Calculated properties

HSE06 run on InAlSe3, As substituting for Se (next to 3 Al) in a sheet, 8.33% As (remark: doubtful) finished: calculated largest energy gap near the Fermi level = 2.087 eV, total spin moment per cell = 1 Bohr magnetons, largest single-site spin moment (m_max) = 0.185 Bohr magnetons
r2SCAN+rVV10 run on YGaI4 (C2/m), neutral O interstitial, 36-atom cell, from the pure elements finished: formation energy E_f = -1.90 eV
HSE06 run on NaSO2Br (P21/m, No. 11) finished: CBM effective mass = 0.66 m_0
r2SCAN run on Zr2PtSi2 (Immm, No. 71), neutral Pt-on-Si antisite (Pt_Si), 35-site supercell finished: average outward breathing displacement of the defect's nearest neighbours = 0.100 Å, maximum displacement of a host atom from its unrelaxed position = 0.112 Å
rVV10 run on TaMo3S7Se (P3m1, No. 156), Br replacing S (Br_S) (site 3 of 7), 1/28 substitution finished: ΔE_sub = -0.13 eV
HSE06 run on GaAl4As4Sb (I-4m2, No. 119) finished: lattice parameter a = 4.083 Å, c lattice constant = 28.86 Å, density = 4.136 g cm⁻³, average nearest-neighbor distance = 2.486 Å, minimum distance between any two atoms = 2.469 Å
r2SCAN+rVV10 run on CoPtNiAl3 (P4/mmm), Pd substituting for Ni, 1 in 8 finished: ΔE_sub = -0.24 eV
PBEsol run on Na2LiRhCl6 (R3, No. 146), neutral Rh-on-Na antisite (Rh_Na) (site 2 of 2), 30-site supercell (remark: doubtful: the moment doesn't fit the electron count, so bands are partly filled on this k-mesh) finished: calculated largest energy gap near the Fermi level = 0.543 eV, calculated energy gap between occupied and unoccupied states = 0.000 eV
vdW-DF run on Rh, substitutional vanadium, V doping level: 12.5% finished: density of states N(E) averaged over approximately EF ± 0.4 eV = 1.135 states/eV per atom
r2SCAN+D3(BJ) run on (100) PdZrAs2 surface (P4/nmm, No. 129), 5.8 Å thick film finished: surface energy = 1.65 J m⁻²
HSE06 run on wurtzstannite Cu2ZnGeS4, Te replacing S (Te_S) (site 2 of 3), 1/16 substitution finished: calculated largest energy gap near the Fermi level = 1.523 eV, calculated energy gap between occupied and unoccupied states = 1.523 eV; vs observed: undoped Cu2ZnGeS4 (orthorhombic, Pmn21): band gap = 2.1 eV
r2SCAN run on ordered In0.2Ga0.8As (Cm, No. 8), neutral vacancy on the As sublattice (V_As) (site 3 of 5), 30-site supercell finished: calculated energy gap between occupied and unoccupied states = 0.000 eV
PBEsol run on (110) SrGa2Al surface (Pnma, No. 62), 9.1 Å thick film finished: surface energy = 0.96 J m⁻²
vdW-DF-C09 run on VMoIr10 (Imm2) finished: calculated bandgap = 0.00 eV
r2SCAN+rVV10 run on SnGeSTe (Pm, No. 6), atomically thin sheet, 1L finished: CBM effective mass = 0.20 m_0
HSE06 run on Mg6YAg4 (P-6m2) finished: density of states N(E) averaged over approximately EF ± 0.4 eV = 0.372 states/eV per atom
r2SCAN+SOC run on Cu2TiTe3, I replacing Te (I_Te) (next to 3 Cu and 2 Ti) in a sheet, I doping level: 16.7% (remark: doubtful) finished: E_vac − EF = 3.99 eV
r2SCAN run on SrLa5In4 (P4/mmm) finished: density of states N(E) averaged over approximately EF ± 0.2 eV = 0.795 states/eV per atom
r2SCAN run on LiSrAs (Pnma, No. 62) finished: G_VRH = 29.39 GPa, E_VRH = 71.50 GPa, Poisson's ratio νH in the Hill approximation = 0.216, polycrystalline longitudinal elastic wave velocity vl = 4.490 km/s, transverse sound velocity vt of the polycrystalline aggregate = 2.702 km/s, θD^el = 311.5 K
WC run on RhPd4Ni4 (I4/mmm, No. 139) finished: magnetic moment per atom = 0.62 μB per atom
SevenNet-l3i5 (machine-learned potential) run on In4AlP4As (Imm2, No. 44), Zn replacing In (Zn_In) (site 3 of 4), 1/12 substitution finished: ΔE_sub = -0.12 eV
GW (G₀W₀@r2SCAN) run on Ca3C3Cl2 (Cmcm), Sc substituting for Ca (8-fold site), 1 in 12 (remark: doubtful) finished: calculated largest energy gap near the Fermi level = 1.247 eV
SevenNet-l3i5 (machine-learned potential) run on (110) B2 SmTl surface, 11.0 Å thick film finished: surface energy = 0.51 J m⁻²
PBEsol run on LaRuFeP2 (I-4m2), (100) surface, 5.9 Å film finished: density of states N(E) averaged over approximately EF ± 0.2 eV = 0.977 states/eV per atom